1. PbGe₃Sn₂S₂Se₄ (space group Amm2): r²SCAN (remark: doubtful: the cell and its end members may not have kept one structure) ΔE_mix vs. I4mm Pb₂SnSSe₂ and I4mm Ge₂SnSSe₂ 2.903 meV atom⁻¹
2. Sn₂GeSi (space group P4̄m2), P = 8 GPa: HSE06 calculated VBM–CBM gap 0.69 eV
3. MgLaCu₂P₂ (space group P3̄m1): HSEsol volume per atom 17.1 A^3/atom
4. TiZn (space group P4/nmm): r²SCAN crystal density 6.103 g/cm3, average nearest-neighbor distance 2.696 Å, cell parameter a 2.866 Å, c 7.501 Å, avg. NN distance at the Zn site (12 neighbors) 2.753 Å
5. V₃W₂Al (space group P4/mmm): WC calculated VBM–CBM gap 0.00 eV
6. TiSi₄C₅ (space group I4̄): r²SCAN formation energy from the elements -0.27 eV/atom
7. Ag3Tl2BiO6 (space group C2/m), -0.8% biaxial strain in the (100) plane: HSE06 calculated lowest direct bandgap 2.529 eV, elastic strain energy 0.724 meV atom⁻¹, mean biaxial stress (tension positive) -0.853 GPa
8. Sr₃CaO₄ (space group Pm3̄m), uniaxial strain ∥ [001]: -0.5%: GGA-PBEsol volume per atom 16.1 A^3/atom